Calculated properties

When Ge substituting for O in BaWO4 (C2/c) (1 in 16) is calculated with hybrid DFT (HSE06), the calculated widest gap near the Fermi level is 2.002 eV and the calculated gap between filled and empty levels is 1.843 eV.
We ran vdW-DF on a (110) slab of Nb2Ru3Al (P4/mmm) (thickness t = 8.7 Å) (remark: doubtful) and found that its density of states within about 0.2 eV of the Fermi level is 0.534 states/eV per atom.
When the (10-10) surface of VMoSi (P-62m) (23.0 Å film) is calculated with hybrid DFT (HSE06), the density of states within about 0.2 eV of the Fermi level is 0.349 states/eV per atom.
We ran AM05 on a neutral Se vacancy (site 2 of 2) in LaMn4Se8 (R-3m) (26-atom cell) (remark: doubtful: the cells may differ in a second way, such as a distortion that only some of them made, so their differences needn't come from the stated change) and found that its density of states within about 0.4 eV of the Fermi level is 0.740 states/eV per atom, its spin polarisation near the Fermi level is -3.48 %, its net spin moment of the cell is 23.84 μB and its largest spin moment on one atom is 3.881 μB.
We ran hybrid DFT (HSE06) on SrMgCuF8 (Cm) and found that its largest spin moment on one atom is 0.933 μB and its median energy of the optical transitions is 3.122 eV.
We ran vdW-DF-cx on a (010) slab of FeCo6Ga3 (P21/m) (thickness t = 4.0 Å) (remark: doubtful: it includes the strain energy of another functional's geometry) and found that its surface energy is 2.20 J/m².
When the (001) surface of Ti2As (Pnma) (16.3 Å film) is calculated with optB88-vdW, the work function is 4.22 eV.
When Bi substituting for Mn in CaMnC2O6 (R-3) (1 in 4) is calculated with DFT (r2SCAN), the substitution energy is 4.72 eV.
When N substituting for O (site 1 of 4) in BaCaSn2O6 (Pmn21) (1 in 24) is calculated with hybrid DFT (HSE06), the calculated gap between filled and empty levels is 2.529 eV, the net spin moment of the cell is 1 μB and the largest spin moment on one atom is 0.744 μB.
We ran DFT (PBEsol) on Mo substituting for P in CuPN2 (I-42d) (10% Mo) (remark: doubtful: differences from other cells or methods may come from unequal k-meshes, smearings or other settings) and found that its largest spin moment on one atom is 0.500 μB.
When a (010) slab of FeBi2F8 (C2/m) (thickness t = 3.7 Å) is calculated with r²SCAN+rVV10, the ionization potential is 4.49 eV.
We ran DFT (PBEsol) on a (001) slab of BaPt4In6 (I-42m) (thickness t = 10.0 Å) (remark: doubtful) and found that its density of states within about 0.2 eV of the Fermi level is 0.670 states/eV per atom.
When NbB2 (niobium diboride) (P-3m1) is calculated with r²SCAN+SOC, the density of states within about 0.4 eV of the Fermi level is 0.332 states/eV per atom.
We ran N12 on Pb-site Ag (Ag_Pb) (3-fold site) in red lead (Pb3O4) (sublattice concentration 1/12) (remark: doubtful: it includes the strain energy of another functional's geometry) and found that its substitution energy is 3.21 eV.
We ran DFT (PBEsol) on a (0001) slab of NbNi3 (approximately 13 Å thick, with Ti on the outermost Nb sites) and found that its mean distance to the nearest neighbour is 2.491 Å, its height between the outermost atoms is 10.47 Å and its distance from a replaced site to the nearest atom of the rest of the film is 2.517 Å.
When neutral Sb on the Ni site (Sb_Ni) in half-Heusler NiMnSb (24-atom host supercell, chemical potentials taken from the elemental phases) is calculated with DFT (PBEsol), the formation energy is 4.21 eV.
When neutral Cu on the P site (Cu_P) (site 1 of 3) in Sr2AgCu3P4 (P-4m2) (30-atom host supercell, chemical potentials taken from the elemental phases) is calculated with DFT (PBEsol) (remark: doubtful: it relaxed to a cell whose proportions differ from the given one's by over 8%), the formation energy is 0.53 eV.
We ran hybrid DFT (HSE06) on Zr3Ir4 (R-3) and found that its density of states within about 0.4 eV of the Fermi level is 0.453 states/eV per atom.
When NiGaSnSiO6 (R3) is calculated with DFT (r2SCAN) (remark: doubtful: the cell and its end members may not have kept one structure), the energy of mixing from NiGaSi2O6 and NiGaSn2O6 in the R3 structure is 44.73 meV/atom.
When the (100) surface of CaCuAl (I4/mmm) (4.3 Å film) is calculated with hybrid DFT (HSE06) (remark: doubtful: it includes the strain energy of another functional's geometry), the surface energy is 0.95 J/m².
We ran r²SCAN+rVV10 on a (001) slab of NiBi2 (Pa-3) (thickness t = 9.7 Å) (remark: doubtful: it includes the strain energy of another functional's geometry) and found that its surface energy is 0.55 J/m².
When 1T-silicon ditelluride is calculated with r²SCAN+D3(BJ) (remark: doubtful), the density of states within about 0.4 eV of the Fermi level is 0.348 states/eV per atom.
When Rh-site Cu (Cu_Rh) in CaRhGe2 (C2/m) (sublattice concentration 1/8) is calculated with hybrid DFT (HSE06), the substitution energy is 1.31 eV.
We ran HISS on a (10-10) slab of NiCu5 (P-3m1) (thickness t = 4.3 Å) and found that its density of states within about 0.2 eV of the Fermi level is 0.215 states/eV per atom, its spin polarisation near the Fermi level is -2.24 % and its largest spin moment on one atom is 0.970 μB.
We ran DFT (LDA) on a (110) slab of Sc5RhAu4 (P4/mmm) (thickness t = 9.4 Å) and found that its calculated band gap is 0.00 eV.
When a (010) slab of IrAg2Zn8 (Immm) (thickness t = 10.1 Å) is calculated with OFR2 (remark: doubtful), the density of states within about 0.2 eV of the Fermi level is 0.313 states/eV per atom.
We ran DFT (r2SCAN) on neutral Al on the Hf site (Al_Hf) in Hf2IrAl3 (R-3m) (24-atom host supercell, chemical potentials taken from the elemental phases) and found that its formation energy is 1.35 eV.
When a (10-11) slab of omega-titanium (thickness t = 20.5 Å) is calculated with SG4 (remark: doubtful: it includes the strain energy of another functional's geometry), the surface energy is 2.25 J/m². Experiment gives Ti (phase not stated) a mean surface energy of 1.7 J/m² (high temperature, printed temperature unit doubtful).
We ran DFT (PBEsol) on neutral Zr on the Fe site (Zr_Fe) in ZrFe4Al8 (I4/mmm) (simulation box of 26 atoms) and found that its mean outward shift of the defect site's first shell of neighbours is 0.117 Å and its largest shift of a host atom is 0.160 Å.
We ran DFT (PBEsol) on a (100) slab of Fe4Pd4Ni5 (I4/m) (thickness t = 4.7 Å) and found that its work function is 4.62 eV.
We ran r²SCAN+rVV10 on a neutral Zr vacancy defect (v_Zr) (15-fold site) in Zr10MnSb5 (C2) (32-atom host supercell, chemical potentials taken from the elemental phases) (remark: doubtful: it includes the strain energy of another functional's geometry) and found that its formation energy is 2.44 eV.
We ran r²SCAN+D3(BJ)-ATM+SOC on the (0001) surface of Ba3AlN3 (P63/m) (11.1 Å film) and found that its electron affinity is 1.97 eV.